Computed values

| compound | space group | theory | result |
|---|---|---|---|
| La4N3S | No. 166 | r²SCAN | elastic constant C11 188 GPa; elastic constant C12 77.4 GPa; elastic constant C13 74.6 GPa; elastic constant C33 190 GPa; elastic constant C44 62.8 GPa; elastic constant C14 -5.1 GPa |
| MnAl2Sb2(PO4)6 | No. 148 | r2SCAN+U | elastic constant C11 161 GPa; elastic constant C12 12.8 GPa; elastic constant C13 82.1 GPa; elastic constant C33 172 GPa; elastic constant C44 61.0 GPa; elastic constant C14 -9.3 GPa |
| SrAsS3 | P1 | r2SCAN+rVV10 | elastic constant C11 23.3 GPa; elastic constant C12 23.9 GPa; elastic constant C13 22.6 GPa; elastic constant C22 41.0 GPa; elastic constant C23 23.2 GPa; elastic constant C33 58.2 GPa |
| CaBi2O4 | No. 12 | r²SCAN | elastic constant C11 86.1 GPa; elastic constant C12 21.5 GPa; elastic constant C13 19.6 GPa; elastic constant C22 143 GPa; elastic constant C23 48.4 GPa; elastic constant C33 83.2 GPa |
| ordered Zr0.5Ti1.5Se3 | No. 148 | r²SCAN | elastic constant C15 2.7 GPa |
| Sr3Zn8 | No. 71 | r²SCAN | elastic constant C44 21.6 GPa; elastic constant C55 23.0 GPa; elastic constant C66 18.6 GPa |
| FeCoP | No. 62 | r²SCAN | elastic constant C11 222 GPa; elastic constant C12 120 GPa; elastic constant C13 139 GPa; elastic constant C22 335 GPa; elastic constant C23 152 GPa; elastic constant C33 426 GPa |
| SmAgAs2 | No. 62 | r²SCAN | elastic constant C11 118 GPa; elastic constant C12 53.8 GPa; elastic constant C13 49.1 GPa; elastic constant C22 159 GPa; elastic constant C23 62.6 GPa; elastic constant C33 146 GPa |
| Sc2Si9B36C | No. 8 | r²SCAN | elastic constant C44 164 GPa; elastic constant C55 162 GPa; elastic constant C66 106 GPa; elastic constant C15 -6.0 GPa; elastic constant C25 -0.9 GPa; elastic constant C35 34.5 GPa |
| Sr3Ag2Sn3 | Cmcm | r²SCAN | elastic constant C11 87.2 GPa; elastic constant C12 27.5 GPa; elastic constant C13 27.9 GPa; elastic constant C22 71.7 GPa; elastic constant C23 25.0 GPa; elastic constant C33 71.1 GPa |
| MnTi2Se2S2 | C2/m | r²SCAN | elastic constant C46 -7.1 GPa |
| Tl2Fe(SO4)2·6H2O Tutton salt | - | r2SCAN+U | elastic constant C44 8.6 GPa; elastic constant C55 12.0 GPa; elastic constant C66 5.5 GPa; elastic constant C15 -6.8 GPa; elastic constant C25 0.5 GPa; elastic constant C35 -2.5 GPa |
| Ti6RhZn5 | No. 71 | r²SCAN | elastic constant C11 222 GPa; elastic constant C12 116 GPa; elastic constant C13 46.2 GPa; elastic constant C22 141 GPa; elastic constant C23 111 GPa; elastic constant C33 229 GPa |
| Rb2AgVS4 | No. 70 | r2SCAN+rVV10 | elastic constant C44 4.7 GPa; elastic constant C55 6.1 GPa; elastic constant C66 13.6 GPa |
| C6H8Cl2O4Pb2 | P21/c | r2SCAN+rVV10 | elastic constant C11 44.9 GPa; elastic constant C12 37.2 GPa; elastic constant C13 23.0 GPa; elastic constant C22 62.2 GPa; elastic constant C23 29.4 GPa; elastic constant C33 56.7 GPa |
| LiNbO3-type magnesium metastannate | - | r²SCAN | elastic constant C11 314 GPa; elastic constant C12 120 GPa; elastic constant C13 106 GPa; elastic constant C33 287 GPa; elastic constant C44 102 GPa; elastic constant C14 2.5 GPa |
| La3IrGa3Sn2 | No. 189 | r²SCAN | elastic constant C11 85.9 GPa; elastic constant C12 45.1 GPa; elastic constant C13 43.0 GPa; elastic constant C33 137 GPa; elastic constant C44 57.5 GPa |
| Ba2TiIrO6 | No. 225 | r²SCAN | elastic constant C11 314 GPa; elastic constant C12 123 GPa; elastic constant C44 101 GPa |
| ordered Zr0.5Ti0.5O2 | No. 14 | r²SCAN | elastic constant C44 141 GPa; elastic constant C55 112 GPa; elastic constant C66 180 GPa; elastic constant C15 54.5 GPa; elastic constant C25 -8.8 GPa; elastic constant C35 53.5 GPa |
| Ni7PdSi8 | No. 2 | r²SCAN | elastic constant C11 318 GPa; elastic constant C12 51.6 GPa; elastic constant C13 158 GPa; elastic constant C22 324 GPa; elastic constant C23 163 GPa; elastic constant C33 225 GPa |
| MgMnP2O7 | No. 14 | r2SCAN+U | elastic constant C46 -18.7 GPa |
| NiV2Te6 | C2/m | r2SCAN+rVV10 | elastic constant C46 -6.5 GPa |
| Y5AgIn4 | No. 123 | r²SCAN | elastic constant C11 83.0 GPa; elastic constant C12 45.8 GPa; elastic constant C13 57.6 GPa; elastic constant C33 83.6 GPa; elastic constant C44 47.2 GPa; elastic constant C66 43.4 GPa |
| YFeB2 | No. 62 | r²SCAN | elastic constant C44 145 GPa; elastic constant C55 110 GPa; elastic constant C66 112 GPa |